Simulation summary

rhombohedral Sc$_4$RhAg$_2$In intermetallic (space group #166) | DFT-r2SCAN | energy of formation: -0.54 eV per atom
orthorhombic La$_3$Mg$_4$Sn$_4$ intermetallic (space group #71) | DFT-r2SCAN | energy of formation: -0.63 eV per atom
triclinic C$_{15}$H$_{12}$Ag$_2$N$_4$O$_6$S (space group #2) | r²SCAN+rVV10 | energy of formation: -0.08 eV per atom
rhombohedral Na$_4$NiIn$_3$O$_8$ (sodium nickel indium oxide) (space group #166) | r²SCAN+U | energy of formation: -1.76 eV per atom
KMnInI4 (space group P21/m) | r²SCAN+U+rVV10 | energy of formation: -0.96 eV per atom
triclinic BeCr$_2$PaO$_6$ (beryllium chromium protactinium oxide) (space group #1) | r²SCAN+U | energy of formation: -2.70 eV per atom
orthorhombic Y$_2$SiB$_3$ (space group #69) | DFT-r2SCAN | energy of formation: -0.69 eV per atom
trigonal SrYZn$_2$Ga$_2$ intermetallic (space group #164) | DFT-r2SCAN | energy of formation: -0.57 eV per atom
trigonal Sc$_2$MgPd$_3$ intermetallic (space group #164) | DFT-r2SCAN | energy of formation: -0.86 eV per atom
hexagonal CaNi$_6$P$_4$ (calcium nickel phosphide) (space group #187) | DFT-r2SCAN | energy of formation: -0.64 eV per atom
tetragonal K$_2$TeO$_2$F$_4$ (space group #87) | DFT-r2SCAN | energy of formation: -2.23 eV per atom
monoclinic Zn$_2$Cr$_2$O$_7$ (zinc chromium oxide) (space group #8) | r²SCAN+U | energy of formation: -1.74 eV per atom